According to DFT (PBEsol), rock-salt MgS in Fm-3m (+1.5% uniaxial strain along [110]) has a mass per unit volume of 2.671 g/cc, a mean NN distance of 2.582 angstrom, a minimum first-shell distance around S of 2.582 angstrom, a longest S bond length in the first coordination shell of 2.605 angstrom and a ⟨ε⊥⟩ of -0.320 %. Experiment gives unstrained MgS (cubic, Fm-3m) a density of 2.68 g/cm³ (theoretical density).
At the PET-OMAD-S (machine-learned potential) level, CuAu-ordered GaAlN2 in P-4m2, tetragonal shows an atomic volume of 10.9 Å3/atom.